| Crystal | Space group | Theory | Result | lab value |
|---|---|---|---|---|
| lithium nitrate | R-3c | PBEsol, quasi-harmonic to first order | PBEsol coefficient of linear thermal expansion (CLTE) at room temperature, averaged over the three axes 47.1 ppm/K; average Grüneisen parameter at room temperature (PBEsol) 1.87; (∂P/∂T)_V at room temperature from PBEsol 5.13 MPa/K; coefficient of linear thermal expansion parallel to the a axis at room temperature calculated with PBEsol 32.3 ppm/K; α_b (300 K, PBEsol) 32.3 ppm/K; PBEsol thermal expansion coefficient of lattice parameter c at room temperature 76.6 ppm/K | - |
| Ba2AuBi | Fm-3m | PBEsol, quasi-harmonic to first order | PBEsol coefficient of linear thermal expansion (CLTE) at room temperature, averaged over the three axes 23.1 ppm/K; average Grüneisen parameter at room temperature (PBEsol) 2.01; (∂P/∂T)_V at room temperature from PBEsol 2.39 MPa/K | - |
| ScPt2Al | P63/mmc | PBEsol, quasi-harmonic to first order | PBEsol coefficient of linear thermal expansion (CLTE) at room temperature, averaged over the three axes 9.4 ppm/K; average α_L (PBEsol, 300–1000 K) 10.0 ppm/K; average Grüneisen parameter at room temperature (PBEsol) 1.96; (∂P/∂T)_V at room temperature from PBEsol 4.60 MPa/K | - |
| NpCoB4 | Pbam | PBEsol, quasi-harmonic to first order | PBEsol coefficient of linear thermal expansion (CLTE) at room temperature, averaged over the three axes 6.1 ppm/K; average α_L (PBEsol, 300–1000 K) 7.9 ppm/K; average Grüneisen parameter at room temperature (PBEsol) 1.39; (∂P/∂T)_V at room temperature from PBEsol 4.35 MPa/K | - |
| Na2H(BH4) | Pmc21 | PBEsol, quasi-harmonic to first order | PBEsol coefficient of linear thermal expansion (CLTE) at room temperature, averaged over the three axes 60.7 ppm/K; average Grüneisen parameter at room temperature (PBEsol) 1.26 | - |
| Y2Ir5B4 | Fmmm | PBEsol, quasi-harmonic to first order | PBEsol coefficient of linear thermal expansion (CLTE) at room temperature, averaged over the three axes 6.1 ppm/K; average α_L (PBEsol, 300–1000 K) 6.9 ppm/K; average Grüneisen parameter at room temperature (PBEsol) 1.65; (∂P/∂T)_V at room temperature from PBEsol 4.20 MPa/K | - |
| BaSr4O5 | I4/m | PBEsol, quasi-harmonic to first order | PBEsol coefficient of linear thermal expansion (CLTE) at room temperature, averaged over the three axes 13.8 ppm/K; average α_L (PBEsol, 300–1000 K) 14.6 ppm/K; average Grüneisen parameter at room temperature (PBEsol) 1.69; (∂P/∂T)_V at room temperature from PBEsol 3.61 MPa/K | - |
| Cs2ZnSiS4 | C2 | PBEsol, quasi-harmonic to first order | PBEsol coefficient of linear thermal expansion (CLTE) at room temperature, averaged over the three axes 39.4 ppm/K; average Grüneisen parameter at room temperature (PBEsol) 1.36 | - |
| SrAs2O6 | P-31m | PBEsol, quasi-harmonic to first order | PBEsol coefficient of linear thermal expansion (CLTE) at room temperature, averaged over the three axes 6.1 ppm/K; average α_L (PBEsol, 300–1000 K) 7.6 ppm/K; average Grüneisen parameter at room temperature (PBEsol) 0.84; coefficient of linear thermal expansion parallel to the a axis at room temperature calculated with PBEsol 6.2 ppm/K; α_b (300 K, PBEsol) 6.2 ppm/K; PBEsol thermal expansion coefficient of lattice parameter c at room temperature 5.8 ppm/K | - |
| K3W4O12 | P4/mmm | PBEsol, quasi-harmonic to first order | PBEsol coefficient of linear thermal expansion (CLTE) at room temperature, averaged over the three axes 4.7 ppm/K; average α_L (PBEsol, 300–1000 K) 6.0 ppm/K; average Grüneisen parameter at room temperature (PBEsol) 1.20 | - |
| NaHg2O2I | P6222 | PBEsol, quasi-harmonic to first order | PBEsol coefficient of linear thermal expansion (CLTE) at room temperature, averaged over the three axes 22.0 ppm/K; average Grüneisen parameter at room temperature (PBEsol) 1.24 | - |
| NaBeAs | P4/nmm | PBEsol, quasi-harmonic to first order | PBEsol coefficient of linear thermal expansion (CLTE) at room temperature, averaged over the three axes 20.7 ppm/K; average Grüneisen parameter at room temperature (PBEsol) 1.26; (∂P/∂T)_V at room temperature from PBEsol 2.68 MPa/K | - |
| CsGaH4 | Pnma | PBEsol, quasi-harmonic to first order | PBEsol coefficient of linear thermal expansion (CLTE) at room temperature, averaged over the three axes 66.3 ppm/K; average Grüneisen parameter at room temperature (PBEsol) 1.42; (∂P/∂T)_V at room temperature from PBEsol 1.84 MPa/K | - |
| wurtzite BeO | P63mc | PBEsol, quasi-harmonic to first order | PBEsol coefficient of linear thermal expansion (CLTE) at room temperature, averaged over the three axes 4.9 ppm/K; average α_L (PBEsol, 300–1000 K) 8.2 ppm/K; average Grüneisen parameter at room temperature (PBEsol) 0.97 | linear thermal expansion coefficient 7.6 10⁻⁶/K (ceramic, 298 to 423 K), Grüneisen parameter 1.19 (298 K) |
| NbV2 | Fd-3m | PBEsol, quasi-harmonic to first order | PBEsol coefficient of linear thermal expansion (CLTE) at room temperature, averaged over the three axes 6.5 ppm/K; average α_L (PBEsol, 300–1000 K) 7.0 ppm/K; average Grüneisen parameter at room temperature (PBEsol) 1.42 | - |
| Li4B3N3Se2 | R32 | PBEsol, quasi-harmonic to first order | PBEsol coefficient of linear thermal expansion (CLTE) at room temperature, averaged over the three axes 25.6 ppm/K; average Grüneisen parameter at room temperature (PBEsol) 0.92; coefficient of linear thermal expansion parallel to the a axis at room temperature calculated with PBEsol 2.7 ppm/K; α_b (300 K, PBEsol) 2.7 ppm/K; PBEsol thermal expansion coefficient of lattice parameter c at room temperature 71.4 ppm/K | - |
| ThHfN3 | Pbam | PBEsol, quasi-harmonic to first order | PBEsol coefficient of linear thermal expansion (CLTE) at room temperature, averaged over the three axes 5.0 ppm/K; average α_L (PBEsol, 300–1000 K) 6.1 ppm/K; average Grüneisen parameter at room temperature (PBEsol) 1.08; (∂P/∂T)_V at room temperature from PBEsol 2.49 MPa/K | - |
| GdScBe2Si2 | P-6m2 | PBEsol, quasi-harmonic to first order | PBEsol coefficient of linear thermal expansion (CLTE) at room temperature, averaged over the three axes 9.1 ppm/K; average α_L (PBEsol, 300–1000 K) 10.4 ppm/K; average Grüneisen parameter at room temperature (PBEsol) 1.22 | - |
| Rh4Pt2Al7 | R-3m | PBEsol, quasi-harmonic to first order | PBEsol coefficient of linear thermal expansion (CLTE) at room temperature, averaged over the three axes 9.1 ppm/K; average α_L (PBEsol, 300–1000 K) 9.9 ppm/K; average Grüneisen parameter at room temperature (PBEsol) 1.93 | - |
| delafossite silver aluminate | R-3m | PBEsol, quasi-harmonic to first order | PBEsol coefficient of linear thermal expansion (CLTE) at room temperature, averaged over the three axes 8.0 ppm/K; average α_L (PBEsol, 300–1000 K) 9.7 ppm/K; average Grüneisen parameter at room temperature (PBEsol) 1.39; (∂P/∂T)_V at room temperature from PBEsol 3.87 MPa/K | - |
| ScSbTe | P4/nmm | PBEsol, quasi-harmonic to first order | PBEsol coefficient of linear thermal expansion (CLTE) at room temperature, averaged over the three axes 14.2 ppm/K; average α_L (PBEsol, 300–1000 K) 14.7 ppm/K; average Grüneisen parameter at room temperature (PBEsol) 1.84 | - |
| Ba3Be2Si2O9 | C2 | PBEsol, quasi-harmonic to first order | PBEsol coefficient of linear thermal expansion (CLTE) at room temperature, averaged over the three axes 12.3 ppm/K; average α_L (PBEsol, 300–1000 K) 13.9 ppm/K; average Grüneisen parameter at room temperature (PBEsol) 1.34 | - |
| matlockite-type barium fluoroiodide | - | PBEsol, quasi-harmonic to first order | PBEsol coefficient of linear thermal expansion (CLTE) at room temperature, averaged over the three axes 26.3 ppm/K; average Grüneisen parameter at room temperature (PBEsol) 1.65; (∂P/∂T)_V at room temperature from PBEsol 2.36 MPa/K | - |
| RuPdPt7Pb | I4/mmm | PBEsol, quasi-harmonic to first order | PBEsol coefficient of linear thermal expansion (CLTE) at room temperature, averaged over the three axes 10.2 ppm/K; average α_L (PBEsol, 300–1000 K) 10.6 ppm/K; average Grüneisen parameter at room temperature (PBEsol) 2.73; (∂P/∂T)_V at room temperature from PBEsol 7.25 MPa/K | - |